## cleavage of the Si–N bond of the silicon nitride cluster model Si(OH)₃-NHSiH₃ by HF in aqueous solution, 2 further explicit waters, etchant at 1 mol/L, associative path
r2SCAN-D4/SMD//B3LYP-D4 results
remark: this method missed its lab check; ωB97M-V's Si-N barriers are far below those from measured etch rates
Gibbs free energy barrier at 25 °C (largest rise from the reactants or any preceding minimum): 46.4 kJ mol⁻¹
log10 of the reaction rate per bond in 1/s from the Eyring equation at 25 °C with 1 M etchant: 4.7

## Ni(CH3C(CH2)CH3)(tmeda)Cl adsorbed on Al-terminated Ni2Al3(10-11), tmeda: tetramethylethylenediamine
rev-vdW-DF2 results
remark: this method missed its lab check; a pose with a barely broken bond is lower; some starts fell apart, so it may be short-lived
formation energy relative to Ni(s), CH₄(g), NH₃(g), HCl(g) and H₂(g): 7.12 eV

## hexagonal gallium mononitride, P-on-N substitution neighboring a Fe-on-Ga substitution (P_N–Fe_Ga), charge 0, spin 5/2, about C3v symmetry, nucleus: Ga with 4 N at 1.93 to 1.96 Å, 2.94 Å from the atom with the most spin, mean of 3 alike
HSE06 results
remark: the isotropic part lacks core polarization
principal value of A(⁶⁹Ga) closest to zero: 5.22 MHz
middle principal value of A(⁶⁹Ga) by magnitude: 6.16 MHz
largest-magnitude principal value of the ⁶⁹Ga hyperfine tensor: 8.33 MHz

## non-crystalline Al₂O₃ layer over a non-crystalline InGaZn₄O₇ underlayer, O atom (bonded to 3 Al at 1.76 to 1.83 Å; 3.4 Å from the defect's centre; 4.1 Å into the amorphous Al2O3 from the interface) at an O vacancy with 2 N in place of 2 O beside it (charge 0; 0.7 Å into the amorphous Al2O3 from the interface) in a stack
PBEsol ΔSCF on HSE06 geometries results
remark: atoms' shifts narrowly missed their lab check; one small model of the interface; includes a wider rearrangement of the stack; atoms move off their sites
ΔE_B(O 1s) relative to the same atom in the defect-free system: 0.51 eV
ΔE_B^initial(O 1s) vs. the same atom without the defect: 0.48 eV
ΔE_B^final(O 1s), screening term only, vs. the same atom without the defect: 0.03 eV

## reaction Ni(iPr-dad)2* → Ni(CH3CH(CH3)NCHCHNC(CH3)CH3)(iPr-dad)* + H* on Al/Ni-terminated NiAl(110) precovered with 4.9 C2H5 per nm², 1.64 nm² cell, iPr-dad: 1,4-diisopropyl-1,4-diazabutadiene
optB88-vdW//rev-vdW-DF2 results
remark: the same calculation in rev-vdW-DF2 missed its lab check on clean surfaces' barriers; the barrier may be too high, as the path starts above the reactants' lowest state
barrier height from the adsorbed reactant to the transition state: 1.57 eV
E_TS − E(gas-phase reactant): 0.41 eV
difference in gas-referenced transition-state energy between the covered and clean surfaces (covered − clean): 1.16 eV

## Ge–Si bond cleavage in Ge(SiH₃)(OH)₂-SiH₃ (a cluster model of SiGe) by OH⁻ in aqueous solution, 1 further explicit water, etchant at 1 mol/L, associative path
r2SCAN-D4/SMD//B3LYP-D4 results
remark: this method missed its lab check; with so few waters the separated reactants lie too high, so the etchant seems too reactive
G(reactant complex) − G(separated reactants) at 25 °C: -18.7 kJ mol⁻¹
Gibbs free energy of the first transition state (Ge-O bond formation and H transfer) relative to the separated reactants at 25 °C: 1.5 kJ mol⁻¹
G(first intermediate, adduct) − G(separated reactants) at 25 °C: -2.0 kJ mol⁻¹
ΔG of TS2 vs. separated reactants (Ge–Si cleavage, 25 °C): 50.4 kJ mol⁻¹
relative Gibbs energy ΔG of INT2 (bond cleaved, incoming group bound to the central atom, 25 °C, separated reactants as zero): 37.6 kJ mol⁻¹
free energy of the third activated complex (H transfer) relative to the sum of the individual reactant free energies at 25 °C: 35.7 kJ mol⁻¹

## aqueous oxidation of the Si-H bond of Si(SiH₃)₂F-H (a cluster model of silicon) by peracetic acid with HF, 3 further explicit waters, etchant at 1 mol/L, its parts already together, multistep oxidation
B3LYP-D4/C-PCM results
remark: this method missed its lab check
free energy difference at 25 °C between the two points that fix the ωB97M-V barrier (upper minus lower): 79.4 kJ mol⁻¹

## non-crystalline In-Zn oxide of metal composition In:Zn = 1:3, In atom (with a share of the trapped electrons; neighbours O at 2.20, 2.28, 2.29 and 2.31 Å; nearest metal Zn at 2.73 Å; 1.7 Å from the defect) at an O vacancy with one H 3.4 Å away (charge -1; as H on metal; the missing O was bonded to 3 In and 1 Zn; the metals nearest to the vacant site are In at 1.7 Å, Zn at 2.0 Å, Zn at 2.2 Å, Zn at 2.7 Å and Zn at 3.0 Å)
r2SCAN ΔSCF results
remark: not checked against measurements; a learned potential made the glass; it may ionize in a larger cell; metals trap two of the electrons, and in HSE06 such forms are almost never as stable as charge +1; without the cell's charged background, about 0.2 eV higher per unit of positive charge
core-electron binding energy shift ΔCEBE of In 3d from the In mean in the defect-free film: -0.30 eV

## ruthenium monosilicide (space group Pm3̄m, No. 221), under a constant hydrostatic pressure of 8 GPa, in tension along [100], other stresses relaxed, stress and strain counted from the hydrostatic state
r²SCAN results
strain enthalpy at 1% tensile strain: 1.9 meV per atom
strain enthalpy at 2.5% tensile strain: 11.5 meV per atom
strain enthalpy at 5% tensile strain: 43.3 meV per atom
strain enthalpy at 7.5% tensile strain: 90.4 meV per atom
strain enthalpy at 8.8% tensile strain: 117.1 meV per atom

## dissociation of adsorbed SiH₂Cl to adsorbed SiH₂ and Cl on Sc/Si-terminated ScSi(010) (unit cell with c < a < b)
RPBE//rev-vdW-DF2 results
remark: not checked against measurements
ΔE_rxn (species adsorbed separately): -1.15 eV

## non-crystalline In-Ga oxide of metal composition In:Ga = 1:5, Ga atom (bonded to 5 O; 3.78 Å from the defect) at an O vacancy holding two H (charge +2; as one H on metal and a hydroxyl; the missing O was bonded to 3 Ga; nearest metals Ga at 1.9 Å, Ga at 1.9 Å, Ga at 3.1 Å, Ga at 3.8 Å and Ga at 3.9 Å)
r²SCAN results
remark: such values missed their lab check; a learned potential made the glass
⁷¹Ga quadrupole coupling constant (C_Q): 10.9 MHz
quadrupole asymmetry parameter η: 0.27

## Cu2Al3 (space group P-3m1), interstitial N next to a vacancy of Al, vacancy on the 1a Al site
r²SCAN results
remark: only metastable, as the same atoms are lower as a pair
relaxation volume in a 180-site supercell: 5.8 Å³
d_min(defect–Al): 1.81 Å
distance from the N defect atom to the center of the vacant site: 2.44 Å
Bader charge on the N point-defect atom: -2.29 e

## an extra Li atom in amorphous Ru50Ti50, relaxed from the largest voids, mean over sites
PBEsol on r2SCAN geometries results
remark: the same calculation in r2SCAN missed its lab check; a learned potential made the glass; some hops don't start from their lowest state; single hops understate the barrier to diffusion
single-hop diffusion barrier, easiest hop: 0.79 eV

## OH adsorbed on bare Si(111), with adatoms and rest atoms (2×2), coverage 0.65 per nm², intact
rev-vdW-DF2//r2SCAN+rVV10 results
remark: the same calculation in r2SCAN+rVV10 missed its lab check; the gap nearly closes, so it's sensitive to the cell and method
adsorption energy E_ads (negative = exothermic): -4.41 eV

## gaseous LaCl2I, name: dichloroiodolanthanum
G0W0@ωB97X-D3(BJ)//ωB97X-D3(BJ) results
remark: not checked against measurements
BE of occupied level 7 (levels counted from the highest, degeneracies grouped): 20.3 eV
BE of occupied level 8 (levels counted from the highest, degeneracies grouped): 23.3 eV
BE of occupied level 9 (levels counted from the highest, degeneracies grouped): 23.7 eV
BE of occupied level 10 (levels counted from the highest, degeneracies grouped): 27.5 eV
BE of occupied level 11 (levels counted from the highest, degeneracies grouped): 27.6 eV

## cubic boron nitride, vacant B site neighboring a Si-on-B substitution (Va_B–Si_B), charge +1, spin 3/2, about Cs symmetry, nucleus: N with 3 B at 1.52 to 1.53 Å, 2.85 Å from the atom with the most spin, mean of 2 alike
HSE06 results
p-orbital spin population in the atom's PAW sphere: 0.491 electrons

## reaction Ru(PhEt)* → Ru* + PhEt* on Ru(10-11), PhEt: ethylbenzene
harmonic transition-state theory on optB88-vdW//rev-vdW-DF2 results
remark: the same calculation in rev-vdW-DF2 missed its lab check on barriers; DFT didn't follow the whole path
decadic logarithm of the forward rate coefficient in s⁻¹ at 200 °C: 2.6
decadic logarithm of the forward rate coefficient in s⁻¹ at 300 °C: 4.4
decadic logarithm of the forward rate coefficient in s⁻¹ at 400 °C: 5.6
lg(k_rev/s⁻¹) at 300 °C, site-normalised, unit coverages: 2.1

## MoS2, recoiling Mo atom, 2H polytype, bonded to 6 S, 150-atom cell at 0 K, at r2SCAN+rVV10's lattice, kicked along [-1 0.73 0.27 -0.02], 55° from pointing at a bonded neighbour, on a line that passes 0.8 Å from the Mo atom 3.1 Å ahead, one trajectory after a recoil of 42.8 eV
r²SCAN results
remark: not checked against measurements
excess potential energy ΔE_pot over the pristine lattice at the trajectory's highest-energy snapshot: 32.65 eV

## monoclinic hafnium(IV) oxide, vacant O site neighboring a Zr-on-Hf substitution (Va_O–Zr_Hf), charge -1, spin 1/2, on the O site with 4 Hf at a mean 2.20 Å, about C1 symmetry, nucleus: Hf with 7 O at 2.04 to 2.25 Å, 5.74 Å from the atom with the most spin
PBEsol on HSE06 geometries results
remark: hardly checked against measurements for such a metal; the orbital term is left out, and may be large; the isotropic part lacks core polarization
¹⁷⁷Hf Fermi contact hyperfine interaction: 19.6 MHz
¹⁷⁷Hf anisotropic hyperfine parameter b (A∥ = a + 2b): -0.48 MHz

## amorphous In₂O₃, In atom (bonded to 5 O; 3.40 Å from the defect) at interstitial H (charge -1; as a hydroxyl; nearest metals In at 2.5 Å, In at 2.6 Å, In at 2.8 Å, In at 2.8 Å and In at 3.0 Å)
HSE06 on r2SCAN geometries results
remark: such values missed their lab check, which had only other elements; a learned potential made the glass; it may ionize in a larger cell; metals trap two of the electrons, and in HSE06 such forms are almost never as stable as charge +1; includes a lasting rearrangement of the glass
¹¹⁵In quadrupolar coupling constant C_Q: 152 MHz

## MgO with a hydroxylated (111) face carrying bridging OH at an areal density of 13.1 nm⁻², surface Mg atom (bonded to 5 O, and to F of the adsorbate; 1.1 Å below the adsorbate-free surface's top heavy atom; one of 3 alike) beside reacted CF2 (split into CHFO (with OH from the slab, with no bond to the surface) and F (on Mg)), coverage 1.09 per nm²
HSE06 ΔSCF on r2SCAN+rVV10 geometries results
remark: its lab check passed, but had no case like this; its calibration, in a metal, may not carry over; other products may be lower
binding energy E_b of the magnesium 2p3/2 level with respect to the vacuum level of the surface without adsorbates (calibrated to one measured line): 51.95 eV

## non-crystalline In-Zn oxide of metal composition In:Zn = 1:1, In atom (bonded to 6 O at 2.10 to 2.39 Å), defect-free, quenched sample 6
r2SCAN with semicore states results
remark: such values missed their lab check, which had only other elements; a learned potential made the glass; the sign means little, as η is near 1
¹¹⁵In quadrupolar coupling constant C_Q: 186 MHz

## zinc-blende GaSb (space group F-43m), vacancy of Ga, in its lowest form at each charge
HSE06 results
remark: the spin is unsure; not checked against measurements
formation energy relative to the unstrained crystal at -1.5% hydrostatic volume strain, charge -1, Fermi energy at the valence band edge: -125 meV
formation energy relative to the unstrained crystal at +1.5% hydrostatic volume strain, charge -1, Fermi energy at the valence band edge: 104 meV
change in defect formation energy at -2% biaxial strain in the (001) plane, most favorable orientation, charge state -1, Fermi level at the VBM: -449 meV
change in defect formation energy at +2% biaxial strain in the (001) plane, most favorable orientation, charge state -1, Fermi level at the VBM: -71 meV
formation enthalpy change of the defect in charge state -1 with uniaxial loading along [110] to -1% strain, preferred orientation, Fermi energy at the valence-band edge: -138 meV
formation enthalpy change of the defect in charge state -1 with uniaxial loading along [110] to +1% strain, preferred orientation, Fermi energy at the valence-band edge: -39 meV

## polar orthorhombic (Pca21) ZrO2 with V on 6.25% of the cation sites and N on 3.12% of the anion sites, stress-free, one quasi-random Zr30V2O62N2 cell
LDA results
remark: not checked against measurements
bulk modulus (Voigt–Reuss–Hill average): 173 GPa
Hill-averaged shear modulus: 94 GPa